{"formula": "Al(CH₃)₃ adsorbed on the Mo(110) surface precovered with 4.5 × 10^14 N(CH₃)₂/cm²", "case": "1.12 nm² cell", "xc": "optB88-vdW//rev-vdW-DF2", "remark": "a rough estimate, and no saddle", "energy to press the molecule through the layer, relative to the gas [eV]": 0.63}
{"formula": "MoCl₄ on Si-terminated Mo₃Si(110) with a preadsorbed CH₃ density of 7.4 × 10¹⁴ cm⁻²", "case": "1.35 nm² cell", "xc": "r²SCAN+rVV10//rev-vdW-DF2", "remark": "the layer has a lower arrangement that the search missed; a rough estimate, and no saddle; the path's top lies elsewhere", "energy to press the molecule through the layer, relative to the gas [eV]": 0.23}
{"formula": "adsorbed Ni(CH₂CHCH₂)₂ on NiSi(111) (mixed Ni/Si termination, I precoverage 5.2 nm⁻²)", "case": "1.16 nm² cell", "xc": "rev-vdW-DF2", "remark": "a rough estimate, and no saddle", "energy to press the molecule through the layer, relative to the gas [eV]": 0.29}
{"formula": "Rh(CH2CHCH2)(CO)2 adsorbed on Si-terminated MnP-type RhSi(011) (axes b < a < c) precovered with 7.6 CH3 per nm²", "case": "1.58 nm² cell", "xc": "RPBE//rev-vdW-DF2", "remark": "the search may have missed a lower arrangement of the layer; a rough estimate, and no saddle; the path's top lies elsewhere", "energy to press the molecule through the layer, relative to the gas [eV]": 2.71}
{"formula": "H₂/Ir(111) with 3.1 acac nm⁻² preadsorbed", "case": "1.61 nm² cell, acac: acetylacetonate", "xc": "r²SCAN+rVV10//rev-vdW-DF2", "remark": "the layer has a lower arrangement that the search missed; the search may have missed a lower arrangement of the layer; a rough estimate, and no saddle", "energy to press the molecule through the layer, relative to the gas [eV]": 0.15}
{"formula": "Ni(CH2CHCH2)Cp adsorbed on Si-terminated NiSi2(111) precovered with 7.8 Cl per nm²", "case": "1.15 nm² cell", "xc": "RPBE//rev-vdW-DF2", "remark": "a rough estimate, and no saddle; the path's top lies elsewhere", "energy to press the molecule through the layer, relative to the gas [eV]": 4.20}
{"formula": "NbBr5 adsorbed on Si-terminated NbSi2(10-12) precovered with 5.2 I per nm²", "case": "1.53 nm² cell", "xc": "r²SCAN+rVV10//rev-vdW-DF2", "remark": "a rough estimate, and no saddle; the path's top lies elsewhere", "energy to press the molecule through the layer, relative to the gas [eV]": 0.15}